Computed values

Q: What does r2SCAN+rVV10 give for C8H11NO2S (No. 2)?
A: The occupation n_2p per C atom is 2.9, the C 2p-band center vs. VBM (occupied states) is -4.55 eV, the occupation n_1s per H atom is 0.6, the H 1s-band center vs. VBM (occupied states) is -5.46 eV, the occupation n_2p per O atom is 4.8 and the O 2p-band center vs. VBM (occupied states) is -3.77 eV.

Q: What does r²SCAN give for Y4RuIn2 (No. 12)?
A: The occupation n_5p per In atom is 2.5 and the mean energy of the filled indium 5p states measured from the Fermi level is -1.70 eV.

Q: What does r2SCAN+rVV10 give for C14H20N2O4 (No. 15)?
A: The occupation n_2p per N atom is 3.7 and the N 2p-band center vs. VBM (occupied states) is -6.08 eV.

Q: What does r2SCAN+rVV10 give for Y2ZrSe5 (No. 63)?
A: The occupation n_4d per Y atom is 1.8, the occupation n_4d per Zr atom is 2.6, the occupation n_4p per Se atom is 4.7 and the Se 4p-band center vs. VBM (occupied states) is -2.31 eV.

Task: estimate the r²SCAN result for Ba2IrO4 (No. 142).
Answer: occupation n_5p per Ba atom 5.9, mean energy of the filled barium 5p states measured from the Fermi level -12.10 eV, occupation n_5d per Ir atom 6.7, mean energy of the filled iridium 5d states measured from the Fermi level -3.69 eV, occupation n_2p per O atom 5.1 and mean energy of the filled oxygen 2p states measured from the Fermi level -3.59 eV

Q: What does r²SCAN give for MnCoAlSi (Pmmm)?
A: The occupation n_3d per Mn atom is 6.2, the mean energy of the filled manganese 3d states measured from the Fermi level is -2.11 eV, the occupation n_3d per Co atom is 8.1, the mean energy of the filled cobalt 3d states measured from the Fermi level is -2.24 eV, the occupation n_3p per Al atom is 2.3 and the mean energy of the filled aluminum 3p states measured from the Fermi level is -4.84 eV.

Task: estimate the r²SCAN result for Zr6Bi2Sb (P-62m).
Answer: occupation n_5s per Sb atom 1.4, mean energy of the filled antimony 5s states measured from the Fermi level -10.76 eV, occupation n_5p per Sb atom 3.5 and mean energy of the filled antimony 5p states measured from the Fermi level -4.16 eV

Task: estimate the r²SCAN result for ScCo6Ge4Si2 (P6/mmm).
Answer: occupation n_4p per Ge atom 3.0, mean energy of the filled germanium 4p states measured from the Fermi level -4.26 eV, occupation n_3p per Si atom 2.7 and mean energy of the filled silicon 3p states measured from the Fermi level -4.59 eV

Task: estimate the r²SCAN result for LaRh5As2 (No. 71).
Answer: occupation n_5d per La atom 2.1, mean energy of the filled lanthanum 5d states measured from the Fermi level -2.70 eV, occupation n_4f per La atom 0.2, mean energy of the filled lanthanum 4f states measured from the Fermi level -1.61 eV, occupation n_4d per Rh atom 8.2 and mean energy of the filled rhodium 4d states measured from the Fermi level -2.49 eV

Q: What does r2SCAN+rVV10 give for C13H17BrN2O (P21)?
A: The occupation n_2p per N atom is 3.7, the N 2p-band center vs. VBM (occupied states) is -5.99 eV, the occupation n_4p per Br atom is 5.7 and the Br 4p-band center vs. VBM (occupied states) is -0.46 eV.

Q: What does r²SCAN give for LuY15O24 (C2)?
A: The occupation n_2p per O atom is 4.9 and the O 2p-band center vs. VBM (occupied states) is -1.44 eV.

Task: estimate the r²SCAN result for Nb5Ga2Ge (No. 140).
Answer: occupation n_4d per Nb atom 4.2, mean energy of the filled niobium 4d states measured from the Fermi level -1.93 eV, occupation n_4s per Ga atom 1.0, mean energy of the filled gallium 4s states measured from the Fermi level -7.02 eV, occupation n_4p per Ga atom 2.3 and mean energy of the filled gallium 4p states measured from the Fermi level -2.77 eV

Q: What does r²SCAN give for Rb2CmF6 (No. 189)?
A: The occupation n_4p per Rb atom is 6.0, the Rb 4p-band center vs. VBM (occupied states) is -6.98 eV, the Cm 6d PDOS per atom integrated over occupied states is 1.1, the center of gravity of occupied Cm 6d states relative to the valence band edge Ev is -2.63 eV, the Cm 5f PDOS per atom integrated over occupied states is 6.6 and the center of gravity of occupied Cm 5f states relative to the valence band edge Ev is -1.35 eV.

Q: What does r²SCAN give for In2GeS4 (No. 62)?
A: The occupation n_5s per In atom is 0.9, the In 5s-band center vs. VBM (occupied states) is -6.67 eV, the occupation n_5p per In atom is 1.5, the occupation n_4s per Ge atom is 1.8, the Ge 4s-band center vs. VBM (occupied states) is -6.47 eV and the occupation n_4p per Ge atom is 1.8.

Q: What does r2SCAN+rVV10 give for C12H10Br4Hg2N4 (No. 2)?
A: The occupation n_5d per Hg atom is 9.9, the Hg 5d-band center vs. VBM (occupied states) is -5.47 eV, the occupation n_2p per C atom is 2.7, the C 2p-band center vs. VBM (occupied states) is -5.34 eV, the occupation n_2p per N atom is 3.5 and the N 2p-band center vs. VBM (occupied states) is -4.80 eV.

Task: estimate the r2SCAN+rVV10 result for C10H23N2O2PS2 (No. 2).
Answer: occupation n_2p per C atom 2.9, C 2p-band center vs. VBM (occupied states) -4.89 eV, occupation n_1s per H atom 0.6, H 1s-band center vs. VBM (occupied states) -5.00 eV, occupation n_3p per P atom 1.5 and P 3p-band center vs. VBM (occupied states) -6.50 eV

Task: estimate the r²SCAN result for HfRhSn (No. 216).
Answer: occupation n_5p per Sn atom 3.0 and mean energy of the filled tin 5p states measured from the Fermi level -2.47 eV

Task: estimate the r²SCAN result for Ca4Cu (No. 221).
Answer: occupation n_3d per Cu atom 9.9 and mean energy of the filled copper 3d states measured from the Fermi level -3.34 eV

Task: estimate the r²SCAN result for Ba2AcNbO6 (No. 148).
Answer: occupation n_4d per Nb atom 2.6, Nb 4d-band center vs. VBM (occupied states) -2.99 eV, occupation n_2p per O atom 5.0 and O 2p-band center vs. VBM (occupied states) -1.49 eV

Q: What does r²SCAN give for Sr2Rh4GeSb3 (No. 115)?
A: The occupation n_5s per Sb atom is 1.6, the mean energy of the filled antimony 5s states measured from the Fermi level is -10.16 eV, the occupation n_5p per Sb atom is 3.5 and the mean energy of the filled antimony 5p states measured from the Fermi level is -3.71 eV.

Task: estimate the r²SCAN result for Cu3Te2S2 (No. 12).
Answer: occupation n_3p per S atom 4.9 and mean energy of the filled sulfur 3p states measured from the Fermi level -3.65 eV

Task: estimate the r2SCAN+rVV10 result for Ba2SrPd4Bi3 (No. 115).
Answer: occupation n_5p per Ba atom 6.0, mean energy of the filled barium 5p states measured from the Fermi level -13.85 eV, occupation n_4d per Pd atom 9.5, mean energy of the filled palladium 4d states measured from the Fermi level -2.84 eV, occupation n_6s per Bi atom 1.8 and mean energy of the filled bismuth 6s states measured from the Fermi level -11.09 eV

Q: What does r²SCAN give for KCu2Sc3Se6 (No. 12)?
A: The occupation n_3p per K atom is 6.0, the K 3p-band center vs. VBM (occupied states) is -14.80 eV, the occupation n_3d per Cu atom is 9.7, the Cu 3d-band center vs. VBM (occupied states) is -2.11 eV, the occupation n_3d per Sc atom is 1.7 and the occupation n_4p per Se atom is 4.8.

Task: estimate the r2SCAN+rVV10 result for Ba8As5H (No. 82).
Answer: occupation n_1s per H atom 1.6 and H 1s-band center vs. VBM (occupied states) -2.72 eV

Task: estimate the r²SCAN result for SrNi4Ga6 (No. 187).
Answer: occupation n_3d per Ni atom 8.9, mean energy of the filled nickel 3d states measured from the Fermi level -1.96 eV, occupation n_4s per Ga atom 1.2, mean energy of the filled gallium 4s states measured from the Fermi level -6.48 eV, occupation n_4p per Ga atom 2.3 and mean energy of the filled gallium 4p states measured from the Fermi level -3.75 eV

Task: estimate the r²SCAN result for Sr2NiAg (Amm2).
Answer: occupation n_3d per Ni atom 9.2, mean energy of the filled nickel 3d states measured from the Fermi level -1.00 eV, occupation n_4d per Ag atom 9.9 and mean energy of the filled silver 4d states measured from the Fermi level -5.16 eV

Task: estimate the r²SCAN result for BaAgAu2Si (P4/mmm).
Answer: occupation n_5p per Ba atom 6.0, mean energy of the filled barium 5p states measured from the Fermi level -14.40 eV, occupation n_4d per Ag atom 9.8, mean energy of the filled silver 4d states measured from the Fermi level -5.52 eV, occupation n_5d per Au atom 9.7 and mean energy of the filled gold 5d states measured from the Fermi level -4.87 eV

Task: estimate the r²SCAN result for Gd2Al3Ge4 (No. 64).
Answer: occupation n_5d per Gd atom 2.2, mean energy of the filled gadolinium 5d states measured from the Fermi level -3.38 eV, occupation n_4f per Gd atom 7.1, mean energy of the filled gadolinium 4f states measured from the Fermi level -5.88 eV, occupation n_3p per Al atom 1.9 and mean energy of the filled aluminum 3p states measured from the Fermi level -5.26 eV

Q: What does r2SCAN+rVV10 give for Rb2Mg2S3 (No. 12)?
A: The occupation n_4p per Rb atom is 6.0, the Rb 4p-band center vs. VBM (occupied states) is -10.52 eV, the occupation n_3p per S atom is 5.4 and the S 3p-band center vs. VBM (occupied states) is -1.68 eV.

Q: What does r2SCAN+rVV10 give for Sm(NH2SO3)3·H2O (P-1)?
A: The occupation n_3p per S atom is 1.3, the S 3p-band center vs. VBM (occupied states) is -6.43 eV, the occupation n_2p per O atom is 4.9 and the O 2p-band center vs. VBM (occupied states) is -2.92 eV.

Q: What does r2SCAN+rVV10 give for C28H8F10S4 (No. 2)?
A: The occupation n_2p per C atom is 2.5, the C 2p-band center vs. VBM (occupied states) is -6.09 eV, the occupation n_1s per H atom is 0.7, the H 1s-band center vs. VBM (occupied states) is -7.18 eV, the occupation n_3p per S atom is 3.8 and the S 3p-band center vs. VBM (occupied states) is -4.37 eV.

Task: estimate the r²SCAN result for Ta2GaAl (No. 63).
Answer: occupation n_5d per Ta atom 4.1, mean energy of the filled tantalum 5d states measured from the Fermi level -2.08 eV, occupation n_4s per Ga atom 1.0, mean energy of the filled gallium 4s states measured from the Fermi level -7.52 eV, occupation n_4p per Ga atom 2.4 and mean energy of the filled gallium 4p states measured from the Fermi level -3.61 eV